DFT results

formula; symmetry; case; theory; remark; result
Sr2FeNbO6; P4/mmm, no. 123; under biaxial strain of +1.5% in the (110) plane; DFT (PBEsol); -; net magnetization 0.4 Bohr magnetons per atom
Sc4InN5; I4/m, no. 87; under biaxial strain of -0.8% in the (100) plane; DFT (PBE); -; theoretical band-gap energy 1.0 eV
CaCl2-type CaBr2; -; +1% axial strain in the [010] direction; HSE06@PBE; -; theoretical band-gap energy 5.9 eV
CuGaW2O8; P2; -; DFT (PBEsol); doubtful; harmonic average of the effective mass of holes over crystal directions 3.195 mₑ
WTe2; -; sheet, -1.5% biaxial strain in its plane; DFT (PBE); -; theoretical band-gap energy 1.2 eV
HfWN2; P-6m2; -; DFT (PBEsol); -; "average DOS within approximately ±0.2 eV of the Fermi level 0.187 states/eV per atom; mean magnitude of the group velocity on the Fermi surface 2.846 10⁵ m/s"
Zr2CSi; R-3m, no. 166; -; DFT (PBEsol); -; cell volume per atom 16 A^3/atom
Cd2SSe; P3m1; -; DFT-LDA; -; minimum optical phonon frequency ω_min at the Γ point (imaginary modes negative) 34.78 cm⁻¹
zinc-blende SiGe; F-43m, no. 216; -; DFT (PBE); -; cell volume per atom 22 A^3/atom
GaAlNP; R3m; at 8 GPa; DFT (PBE); -; "a 3.457 angstrom; c lattice constant 17.25 angstrom; theoretical density 3.953 g cm⁻³; mean nearest-neighbour (NN) spacing 2.012 angstrom; shortest bond length from Ga to its first coordination sphere 2.075 angstrom; maximum first-shell bond length around gallium 2.301 angstrom"
Zn4TeSeS2; Cm, no. 8; -; PW91; doubtful: it includes the strain energy of another functional's geometry; E_f -0.7 eV/atom
Ge5Si3; P3m1, no. 156; -; HSE06 hybrid DFT; -; theoretical band-gap energy 0.9 eV